Simulation summary

Within MS1, Hg4ZnSeTe4 (P1) (remark: doubtful: it includes the strain energy of another functional's geometry) is found to have a formation energy from the elements of -0.28 eV/atom.
Within DFT-PBEsol, VTiO4(110) (Pmma) (5.3 Å film) is found to have an electronic density of states near the Fermi level (within about 0.2 eV) of 0.308 states/eV per atom, a degree of spin polarisation around E_F of 63.71 % and a max. atomic spin moment m_s of 1.115 μB.
Within HISS, CaP4(010) (P2_1/c) (5.2 Å film) is found to have a valence band maximum below the vacuum level of 5.69 eV.
Within DFT (LDA), CoY3Te(010) (P2_1/m) (9.7 Å film) is found to have an electron work function of 3.29 eV.
Within OFR2, AlTa4C3 MAX phase is found to have an electronic density of states near the Fermi level (within about 0.4 eV) of 0.320 states/eV per atom.
Within PBEsol+SOC, rock-salt AmP(001) (11.2 Å film) is found to have a net spin moment of 2.82 Bohr magnetons per atom.
Within DFT (LDA), Cl substituting for S (site 2 of 2) in AgAlS2 (Pna21) (1 in 16) (remark: doubtful: it includes the strain energy of another functional's geometry) is found to have a ΔE_sub of 1.74 eV.
Within DFT (LDA), Ga2MnO4(110) (C2/m) (14.3 Å film) (remark: not the ground state) is found to have a valence band maximum below the vacuum level of 4.70 eV.
Within DFT-PBEsol, SnTiS2Se2(110) (Imm2) (5.1 Å film) is found to have a surface energy σ of 0.31 J m⁻².
PbZnSe2 (P4/mmm) was studied in EV93 (remark: doubtful), where its refractive index at a wavelength of 589 nm equals 4.444.
Within r2SCAN+D3(BJ), a 2D sheet of InSbSe (Pm) (2 layers) is found to have a m_h* (harmonic average over directions) of 1.645 m_0.
Cl substituting for N in CaRhN (P4/mmm) (1 in 8) was studied in DFT-PBEsol, where its electronic density of states near the Fermi level (within about 0.4 eV) equals 0.435 states/eV per atom.
Within vdW-DF2, Zn6Zr2Sc(10-10) (P6/mmm) (12.8 Å film) is found to have an electronic density of states near the Fermi level (within about 0.2 eV) of 1.044 states/eV per atom.
Within PBEsol+D3(BJ), SrLaAuSTe2 (Cmcm) is found to have an electron band mass of 0.21 m_0.
Within DFT (LDA), TiZrN(100) (Pmn2_1) (6.3 Å film) (remark: doubtful: it includes the strain energy of another functional's geometry) is found to have a surface energy σ of 2.76 J m⁻².
Within PBEsol+DMFT, Co4LaCaP4 (P4/mmm) is found to have a maximum PM-phase persistent d-shell moment of 0.340 μB and a largest instantaneous d-shell magnetic moment of 1.397 μB.
Within MS0, In5PAs4(100) (I4/mmm) (7.9 Å film) (remark: doubtful: it includes the strain energy of another functional's geometry) is found to have a surface energy σ of 0.52 J m⁻².
Ga2InBaGe(100) (C2) (9.7 Å film) was studied in hybrid DFT (HSE06) (remark: doubtful), where its electronic density of states near the Fermi level (within about 0.2 eV) equals 0.269 states/eV per atom.
The neutral iron vacancy (V_Fe) in Fe2Ba3O5Te (P4/mmm) (33-atom cell, from the pure elements) was studied in DFT (r2SCAN) (remark: not the ground state), where its E_form equals 1.92 eV.
SrIr2As2 (I4/mmm) was studied in DFT (LDA), where its electronic density of states near the Fermi level (within about 0.2 eV) equals 0.426 states/eV per atom.
Within DFT (r2SCAN), Sn2Hg2Cu4Te7I (P1) (close pair) is found to have an energy of the pair relative to the two isolated defects of -0.173 eV.
PtCo8RhNi (Cm) was studied in DFT-PBEsol, where its electronic density of states near the Fermi level (within about 0.4 eV) equals 1.189 states/eV per atom, its degree of spin polarisation around E_F equals -48.41 %, its max. atomic spin moment m_s equals 1.769 μB and its alloy formation enthalpy from the C2/m parent compounds Rh2Co8Pt and Ni2Co8Pt equals -1.374 meV/atom.
An oxygen dopant on a nitrogen site (O_N) (6-fold site) in NbCa3N3 (Cmcm) (1 in 12) was studied in DFT-PBEsol, where its calculated HOMO-LUMO gap equals 0.000 eV.
Within DFT (r2SCAN), SnAu2Ba2As(11-20) (P-6m2) (9.2 Å film) is found to have an average nearest-neighbor distance of 2.826 Å, a geometric slab thickness excluding atomic radii of 7.608 Å and a shortest interatomic distance of 2.512 Å.
Within DFT-PBEsol, Co3RuLa2(10-10) (P6_3/mmc) (13.3 Å film) is found to have an average nearest-neighbor distance of 2.594 Å, a geometric slab thickness excluding atomic radii of 12.40 Å and a shortest interatomic distance of 2.339 Å.
A 2D sheet of NiMn2O8 (P-3) (3 layers) was studied in r2SCAN+rVV10, where its max. atomic spin moment m_s equals 1.492 μB.
Ni5RhCo5 (P1) was studied in hybrid DFT (HSE06) (remark: doubtful: it includes the strain energy of another functional's geometry), where its formation energy from the elements equals -0.09 eV/atom.
Within DFT-PBEsol, a neutral Sb vacancy in MgNi9Sb2 (P4/mmm) (48-atom cell) is found to have an electronic density of states near the Fermi level (within about 0.4 eV) of 1.000 states/eV per atom, a degree of spin polarisation around E_F of -17.07 %, a net magnetic moment of the simulation cell (spin only) of 4.88 μB and a max. atomic spin moment m_s of 0.331 μB.
A phosphorus dopant on a silicon site (P_Si) in a sheet of SiC (4.17% P) was studied in WC, where its calculated largest eigenvalue gap in the neighborhood of the Fermi level equals 1.860 eV and its calculated HOMO-LUMO gap equals 0.243 eV.
Within hybrid DFT (HSE06), InMo3S3(0001) (P6_3/m) (8.8 Å film) is found to have a calculated bandgap energy of 0.00 eV.
Within PET-OMat-S (machine-learned potential), Ga4InAs4Sb(010) (Cm) (8.2 Å film) is found to have a surface energy σ of 0.48 J m⁻².
Within DFT-PBEsol, a magnesium dopant on a copper site (Mg_Cu) in CuSr2O3 (Immm) (1 in 5) is found to have an electronic density of states near the Fermi level (within about 0.4 eV) of 0.129 states/eV per atom.